## amorphous InGaZnO4 (a-InGaZnO4), In atom (bonded to 6 O; 3.98 Å from the defect) at an O vacancy holding one H (charge -1; as H on metal; the missing O was bonded to 3 In and 1 Ga; nearest metals Ga at 1.5 Å, Zn at 1.9 Å, Ga at 2.2 Å, Zn at 3.2 Å and Ga at 3.3 Å)
LAK on r2SCAN geometries results
remark: such values missed their lab check, which had only other elements; a learned potential made the glass; metals trap two of the electrons, and in HSE06 such forms are almost never as stable as charge +1; the sign means little, as η is near 1
¹¹⁵In quadrupolar coupling constant C_Q: 142 MHz

## amorphous In-Ga-Zn-O (In:Ga:Zn = 4:2:3), In atom (with a share of the trapped electrons; neighbours O at 2.08, 2.13 and 2.17 Å; nearest metal In at 2.84 Å; 1.72 Å from the defect) at an O vacancy (charge 0; the missing O was bonded to 2 In and 2 Zn; nearest metals In at 1.7 Å, In at 2.2 Å, Zn at 2.2 Å, Zn at 2.6 Å and In at 3.4 Å)
HSE06 on r2SCAN geometries results
remark: such values missed their lab check, which had only other elements; a learned potential made the glass
¹¹⁵In quadrupolar coupling constant C_Q: -223 MHz
electric field gradient asymmetry parameter: 0.53

## amorphous In2O3, In atom (bonded to 6 O at 2.11 to 2.53 Å), defect-free, quenched sample 4
r2SCAN with semicore states results
remark: such values missed their lab check, which had only other elements; a learned potential made the glass
¹¹⁵In quadrupolar coupling constant C_Q: 276 MHz

## amorphous In-Ga-Zn-O (In:Ga:Zn = 10:1:1), In atom (bonded to 6 O; 3.47 Å from the defect) at an O vacancy (charge 0; the missing O was bonded to 2 In and 1 Zn; nearest metals In at 1.7 Å, In at 1.9 Å, Zn at 2.1 Å, In at 3.4 Å and In at 3.5 Å)
HSE06 on r2SCAN geometries results
remark: such values missed their lab check, which had only other elements; a learned potential made the glass; it may ionize in a larger cell
¹¹⁵In quadrupolar coupling constant C_Q: -91 MHz